First-principles data

| crystal | symmetry | system | method | remark | result | measured |
|---|---|---|---|---|---|---|
| Cs4MnCoS4 | I222 | - | PBE | - | mean bond length at the Co site for 4-fold coordination 2.363 Å | - |
| TaPbSeS | P31m | - | LDA | - | mean atomic volume 21.9 Å^3/atom | - |
| Sb2Se3 | Pnma | - | PBE+D3(BJ) | - | directional harmonic mean hole mass ⟨1/m_h*⟩⁻¹ 0.423 m0 | - |
| TiAl | P-6m2 | neutral missing Al atom (v(Al)), Ti-rich limit, 36-atom supercell | WC | doubtful: it includes the strain energy of another functional's geometry | E_f 2.07 eV | - |
| Si2AsP | - | nanosheet | PBE | - | ΔE_f -0.12 eV atom⁻¹ | - |
| YVRu2 | P4/mmm | - | SevenNet-0 (machine-learned potential) | without LO-TO splitting | maximum zone-center phonon frequency (no LO-TO splitting) 268 cm-1 | - |
| HfWCN | P3m1 | neutral H interstitial defect (H(i)), 36-atom supercell, referenced to the pure elements | r2SCAN | - | E_f -0.47 eV | - |
| Fe2CoNi | Pmmm | - | LDA | doubtful: it includes the strain energy of another functional's geometry | ΔE_f 0.03 eV atom⁻¹ | - |
| Al2PSb (11-20) | P3m1 | film thickness 6.1 Å | PET-MAD-S 1.6 (machine-learned potential) | - | surface energy 0.62 J/m^2 | - |
| SnO2 (0001) | P3_221 | film thickness 6.3 Å | PBE+D3 | - | electron affinity χ 6.25 eV | SnO2 (P42/mnm): electron affinity 4.3 eV |
| WMoO6 | Pmn2_1 | - | r2SCAN+rVV10 | doubtful: it includes the strain energy of another functional's geometry | ΔE_f -2.18 eV atom⁻¹ | - |
| InGa4AlN6 | P3m1 | neutral interstitial Ga (Ga(i)), 36-atom simulation cell | PBE | - | M_tot per cell 0.995 μ_B; largest atomic spin magnetic moment 0.176 μ_B | - |